First-principles data

Mn5Co6Zn [Cmmm] by DFT-PBEsol => average volume per atom 11.0 Å^3/atom
trigonal ScInPo2 [#164] by SCAN => average volume per atom 32.8 Å^3/atom
orthorhombic Mg4Pd3Cu [#65] by DFT-r2SCAN => average volume per atom 15.6 Å^3/atom
tetragonal Co4ZnIn3 [#123] by PET-OMat-S (machine-learned potential) => Hill-averaged shear modulus GH 56.10 GPa, VRH-averaged elastic modulus E 147.3 GPa, C11 170.9 GPa, C12 111.2 GPa, C13 109.4 GPa, C33 176.3 GPa
monoclinic Ag4AlGa3S8 [#5] by DFT-r2SCAN => hole effective mass (harmonic mean over directions) 0.626 m₀
Tl2GeClBr3 [Immm] by rSCAN => average volume per atom 33.1 Å^3/atom
CuAu-ordered Ga2PAs [P-4m2], +1% biaxial strain in the (001) plane by DFT-PBEsol (remark: doubtful: the k-mesh, or the interpolation on it, may be too coarse) => ε(0) 14.6
orthorhombic Fe8GaGe2 [#71] by PET-OMat-S (machine-learned potential) (remark: doubtful: it relaxed to a cell whose proportions differ from the given one's by over 8%) => average volume per atom 12.7 Å^3/atom
UPd4Sn [F-43m] by DFT-PBEsol => calculated energy gap 0.00 eV
orthorhombic Lu3Pb7 [#65] by DFT-PBEsol => average volume per atom 26.8 Å^3/atom
orthorhombic Cd4SSe2Te [#38] by DFT-HSE06 => average volume per atom 29.6 Å^3/atom
tetragonal SrCaSn2O6 [#123] by SCAN => optical reflectivity at a wavelength of 589 nm 10.60 %, index of refraction at 589 nm 1.966, k (589 nm) 0.000, index of refraction at 193 nm 2.540, k (193 nm) 0.446
monoclinic ZnSb2O6 [#12], at 15 GPa by DFT-HSE06 => lattice parameter along the a axis 9.629 Å, lattice constant b 3.717 Å, c lattice constant 6.204 Å, mass density 6.769 g/cm³, average nearest-neighbor distance ⟨dNN⟩ 1.890 Å, shortest Zn–neighbor distance in the first coordination shell 1.904 Å; vs expt.: ZnSb2O6 (ordoñezite, P42/mnm) at ambient pressure: density = 6.73 g/cm³ (calculated from X-ray cell)
cubic NaAg2AlBr6 [#225] by MS-B86bl (remark: doubtful) => hole effective mass (harmonic mean over directions) 1.415 m₀
orthorhombic Cd3CaO4 [#65] by DFT-PBEsol => formation energy per atom -1.59 eV/atom
monoclinic AuAlSnSe4 [#5], C2 order by DFT-r2SCAN => calculated energy gap 0.46 eV